HSE06 + SOC predicts that electrons in GeSiS4 (I-4) has a maximum power factor divided by relaxation time at 300 K of 4.6 ×10¹⁰ W/(m K² s), a maximum power factor divided by relaxation time at 600 K of 12 ×10¹⁰ W/(m K² s) and a maximum power factor divided by relaxation time at 900 K of 23 ×10¹⁰ W/(m K² s).
r²SCAN predicts that NaCuPO4 (#19) (at 300 K) has an a-axis phonon thermal conductivity κ_ph of 1.9 W/mK, a LTC along the b-axis of 1.2 W/mK and a lattice thermal conductivity along the c axis of 1.8 W/mK.